Computed values

At the r²SCAN+rVV10//rev-vdW-DF2 level, CHCCHC adsorbed on Ir(100) (remark: the same calculation in rev-vdW-DF2 missed its lab check) shows a ΔE$_{form}$ (ref. CH$_{4}$(g) and H$_{2}$(g)) of 3.87 eV. At the optB88-vdW//rev-vdW-DF2 level, SiH$_{3}$ adsorbate on RhSi(011) in the MnP structure type (axis setting b < a < c), Si-terminated and precovered with 8.8 Cl atoms per nm² (1.58 nm² cell) (remark: the same calculation in rev-vdW-DF2 missed its lab check on clean surfaces) shows a ΔE$_{form}$ (ref. SiH$_{4}$(g) and H$_{2}$(g)) of -0.72 eV. At the HISS level, interstitial oxygen in amorphous indium gallium oxide (In:Ga = 2:1) (at a site where it rests at charge 0 as a peroxide ion, with O bonded to Ga at 2.07 Å, In at 2.31 Å, In at 2.55 Å, and O bonded to In at 2.14 Å, In at 2.19 Å, Fermi level at the conduction band minimum, against ½O2) (remark: a learned potential made the glass; not checked against measurements, and a related check on crystals missed; a single hole may be bound too weakly; one site in one model) shows a defect formation energy, q = -1 of 0.09 eV. At the RPBE//rev-vdW-DF2 level, the CCHCHCC/Rh(100) adsorption system (remark: the same calculation in rev-vdW-DF2 missed its lab check) shows a ΔE$_{form}$ (ref. CH$_{4}$(g) and H$_{2}$(g)) of 6.85 eV. At the rev-vdW-DF2 level, CH$_{3}$C(CH)CHC(CH$_{2}$)CH$_{3}$ on O-precovered Ru(10$\bar{1}$5) (13.3 O/nm²) (1.35 nm² cell) (remark: this method missed its lab check on clean surfaces; the layer rearranges into a higher form than its reference, and a lower one may exist; the search may have missed a lower arrangement of the layer) shows a ΔE$_{form}$ (ref. CH$_{4}$(g) and H$_{2}$(g)) of 6.83 eV and a coverage-induced change in adsorption energy from the clean surface (positive if weaker) of 2.66 eV. According to HSE06, interstitial oxygen in amorphous indium zinc oxide (In:Zn = 5:1) (at a site where it rests at charge 0 as a peroxide ion, with O bonded to In at 2.19 Å, In at 2.20 Å, In at 2.64 Å, and O bonded to In at 2.13 Å, In at 2.29 Å, Fermi level at the conduction band minimum, against ½O2) (remark: a learned potential made the glass; not checked against measurements, and a related check on crystals missed; one site in one model) has a defect formation energy, q = -2 of -0.33 eV. According to RPBE//rev-vdW-DF2, Zr(CH3NCH2)(N(CH3)2) adsorbed on Al-terminated D023-ZrAl3(110) (remark: the same calculation in rev-vdW-DF2 missed its lab check) has a formation energy referenced to solid Zr and gas-phase CH$_{4}$, NH$_{3}$ and H$_{2}$ of 3.36 eV. At the r²SCAN+rVV10//rev-vdW-DF2 level, Al(iPr-amd)(C$_{2}$H$_{5}$) adsorbed on the aluminum-terminated NiAl(100) slab (iPr-amd: N,N'-diisopropylacetamidinate) (remark: the same calculation in rev-vdW-DF2 missed its lab check) shows a formation energy referenced to solid Al and gas-phase CH$_{4}$, NH$_{3}$ and H$_{2}$ of 5.46 eV. At the RPBE//rev-vdW-DF2 level, CHCHCC adsorbed on Al-terminated Ni2Al3(10-11) (remark: the same calculation in rev-vdW-DF2 missed its lab check) shows a ΔE$_{form}$ (ref. CH$_{4}$(g) and H$_{2}$(g)) of 5.84 eV. At the rev-vdW-DF2 level, Hf(HBr)(NH$_{2}$)Br$_{3}$ on the Hf/N-terminated (100) surface of HfN (remark: this method missed its lab check) shows a formation energy referenced to solid Hf and gas-phase HBr, NH$_{3}$ and H$_{2}$ of -9.61 eV. According to RPBE//rev-vdW-DF2, CCHCHCHCC adsorbed on Al/Ru-terminated RuAl(110) (remark: the same calculation in rev-vdW-DF2 missed its lab check) has a ΔE$_{form}$ (ref. CH$_{4}$(g) and H$_{2}$(g)) of 8.06 eV. At the HSE06 level, C occupying one Si site near the interface between (1$\bar{1}$00)-oriented 4H-SiC and its SiO$_{2}$ overlayer (0.3 Å into the 4H-SiC from interface 2, at a site bonded to 3 C + 1 O, Fermi level at the VBM of 4H-SiC, against graphite and Si) (remark: one site in one model; not checked against measurements) shows a formation energy (q = +1) of 5.02 eV, a formation energy (q = 0) of 5.20 eV, a formation energy (q = -1) of 8.80 eV and a formation energy (q = -2) of 12.29 eV. According to HISS, interstitial hydrogen close to the interface of Al$_{2}$O$_{3}$ with the (0001) face of 4H-SiC (0.2 Å into the amorphous Al2O3 from interface 2, the C face, (000-1), of 4H-SiC against Al2O3, bonded to 1 C at charge +1, bonded to 1 C at charge -1, Fermi level at the VBM of 4H-SiC, against H2 molecules) (remark: one site in one model; includes a wider rearrangement of the stack; not converged with the cell's size; not checked against measurements) has a formation energy (q = +1) of -2.14 eV and a formation energy (q = -1) of -0.25 eV.